Computed values

RPBE gives F at the Σ3 (112)[1-10] symmetric tilt grain boundary in bcc W (one solute atom per 0.74 nm²) (remark: the same calculation in r2SCAN missed its lab check) a solute binding energy at the most stable site relative to a substitutional site in bulk W, negative if bound of -1.04 eV.